Calculated properties

* gas-phase reaction Hf(CH3O)3Cp + cyclo[OSiH2OSiH2OSiH2] → Hf(OSiH2OSiH2OSiH2(cyclo[CHCHCHCHCH]))(CH3O)3, second reactant: a molecular model of a siloxane ring of three Si; surface modeled: silica: r2SCAN-D4//ωB97X-D3(BJ) (remark: not checked against measurements) activation enthalpy at 298 K relative to the separated reactants on the singlet surface 117.3 kJ mol⁻¹
* gas-phase reaction HfCl4 + Si(OH)(CH3)(OSiH3)2 → Hf(OSi(CH3)(OSiH3)2)Cl3 + HCl, second reactant: a molecular model of a silanol beside a methyl; surface modeled: a low-k organosilicate: r2SCAN-D4//ωB97X-D3(BJ) (remark: not checked against measurements; the saddle lies below the separated products; another of the model's groups binds in the highest saddle, which may lie too low) activation enthalpy at 298 K relative to the separated reactants on the singlet surface -30.8 kJ mol⁻¹
* gas-phase reaction ZnH2 + H2O → ZnH(OH) + H2: ωB97M-V//PBE0-D3(BJ) (remark: not checked against measurements; the barrier from the reactants' complex may be much higher) single-step enthalpy of the transition state relative to separated reactants at 298 K 70.6 kJ mol⁻¹, Gibbs free energy of activation at 298 K and 1 bar (one step, relative to separated reactants) 105 kJ mol⁻¹, Gibbs free energy of activation at 500 K and 1 bar (one step, relative to separated reactants) 128 kJ mol⁻¹, Gibbs free energy of activation at 700 K and 1 bar (one step, relative to separated reactants) 151 kJ mol⁻¹
* gas-phase reaction SiCl(CH3)3 + SiH3OH → Si(CH3)3(OSiH3) + HCl, second reactant: a molecular model of a lone silanol, in its smallest model; surface modeled: silica: PW6B95-D3(BJ)//ωB97X-D3(BJ) (remark: not checked against measurements) activation enthalpy at 298 K relative to the separated reactants on the singlet surface 101.1 kJ mol⁻¹
* the gas-phase reaction As(vinyl)3 → AsH(vinyl)2 + C2H2: ωB97M-V//PBE0-D3(BJ) (remark: not checked against measurements) H_TS − H_reactants at 298 K, single step 345.3 kJ mol⁻¹, Gibbs free energy of activation at 298 K and 1 bar (one step) 348 kJ mol⁻¹, Gibbs free energy of activation at 500 K and 1 bar (one step) 350 kJ mol⁻¹, Gibbs free energy of activation at 700 K and 1 bar (one step) 352 kJ mol⁻¹
* gas-phase reaction SnEt2 → SnHEt + C2H4: PBE0-D3(BJ) (remark: not checked against measurements; the saddle lies below the separated products) H_TS − H_reactants at 298 K, single step 80.9 kJ mol⁻¹, one-step activation entropy at 298 K and 1 bar -9 J/(mol K)
* gas-phase reaction Ga(NEt2)3 → GaH(NEt2)2 + EtN=CHMe: r2SCAN-D4//PBE0-D3(BJ) (remark: not checked against measurements) H_TS − H_reactants at 298 K, single step 147.7 kJ mol⁻¹
* gas-phase reaction Hf(CH3O)3Cp + B(OH)(OSiH3)2 → Hf(OB(OSiH3)2)(CH3O)3 + CpH, second reactant: a molecular model of boron's hydroxyl; surface modeled: silica: PBE0-D3(BJ)//ωB97X-D3(BJ) (remark: not checked against measurements; another of the model's groups binds in the highest saddle, which may lie too low; part of the path wasn't followed, so the barrier may be higher) activation enthalpy at 298 K relative to the separated reactants on the singlet surface 43.0 kJ mol⁻¹